DFT results

[PBEsol ΔSCF on r²SCAN geometries] monoclinic hafnium oxide, fluorine–lanthanum defect pair (F_O–La_Hf), charge 0, on the O site with 3 Hf at 2.04 to 2.14 Å, atom: F with 2 Hf at 2.17 Å, 1 La at 2.46 Å and 6 O at 2.62 to 2.75 Å, part of the defect (remark: such values missed their lab check, which had only other elements): F 1s core-level binding energy shift relative to substitutional F on the O site in charge state +1 = -0.52 eV